First-principles data

rhombohedral LaAlO3, Al 2p3/2 photoelectron line by HSE => EB measured from E_VBM 70.86 eV
monoclinic BaBiO3 in C2/m, No. 12, O 1s photoelectron line by HSE => EB measured from E_VBM 527.51 eV
SrBi2O6 in P-31m, No. 162, Sr 3d5/2 photoelectron line by HSE => EB measured from E_VBM 128.89 eV
Sn4(C2O4)(PO4)2 in P2_1/c, No. 14, Sn 3d photoelectron line, reference: white tin, in space group 141 by r²SCAN => EB measured from E_VBM 485.64 eV, core-level binding energy shift 0.74 eV, initial-state CLS -1.36 eV, final-state screening contribution to the chemical shift 2.10 eV
ordered Hg0.5Cd0.5O in C2/m, No. 12, Cd 3d photoelectron line, reference: cadmium, in space group 194 by r²SCAN => EB measured from E_VBM 403.00 eV, core-level binding energy shift -2.20 eV, initial-state CLS -3.89 eV, final-state screening contribution to the chemical shift 1.68 eV
Mg2VO3 in P-3m1, No. 164, Mg 2p photoelectron line, reference: magnesium, in space group 194 by r²SCAN => EB measured from E_VBM 51.25 eV, core-level binding energy shift 1.75 eV, initial-state CLS -0.33 eV, final-state screening contribution to the chemical shift 2.08 eV
HgO in P3221, O 1s core level by HSE => EB measured from E_VBM 526.98 eV
2H-SrNiO3, Sr 3d photoelectron line, reference: strontium, in space group 225 by r²SCAN => EB measured from E_VBM 131.71 eV, core-level binding energy shift -2.49 eV, initial-state CLS -4.10 eV, final-state screening contribution to the chemical shift 1.61 eV
ordered In0.875Al0.125Sb in F-43m, No. 216, Sb 3d5/2 photoelectron line by HSE => EB measured from E_VBM 524.72 eV
AgAlSi2O6 in C2/c, No. 15, O 1s photoelectron line by HSE => EB measured from E_VBM 528.72 eV
SrMnGe in P4/nmm, No. 129, Sr 3d photoelectron line, reference: strontium, in space group 225 by r²SCAN => EB measured from E_VBM 133.37 eV, core-level binding energy shift -0.83 eV, initial-state CLS -1.04 eV, final-state screening contribution to the chemical shift 0.21 eV
ordered InAs0.5P0.5 in I-42d, No. 122, In 3d photoelectron line, reference: indium, in space group 139 by r²SCAN => EB measured from E_VBM 443.88 eV, core-level binding energy shift -0.02 eV, initial-state CLS -0.59 eV, final-state screening contribution to the chemical shift 0.57 eV
ZnC4N6 in Pnma, No. 62, C 1s photoelectron line by HSE => EB measured from E_VBM 284.70 eV
ordered In0.5Al0.5Sb in I-42d, No. 122, In 3d photoelectron line, reference: indium, in space group 139 by r²SCAN => EB measured from E_VBM 444.05 eV, core-level binding energy shift 0.15 eV, initial-state CLS -0.28 eV, final-state screening contribution to the chemical shift 0.43 eV
Ga3AlO6 in P-1, Ga 2p3/2 core level by HSE => EB measured from E_VBM 1112.02 eV
BaCu2SnS4 in P3_121, No. 152, Sn 3d photoelectron line, reference: white tin, in space group 141 by r²SCAN => EB measured from E_VBM 486.17 eV, core-level binding energy shift 1.27 eV, initial-state CLS 0.54 eV, final-state screening contribution to the chemical shift 0.73 eV